Calculated properties

We ran PBEsol+DMFT on L10-ordered IrMn (+2.25% uniaxial strain along [001], other dimensions held) and found that its highest long-lived on-site d-electron moment in the paramagnetic (PM) phase is 3.166 Bohr magnetons and its instantaneous d-shell moment (maximum over sites) is 3.436 Bohr magnetons.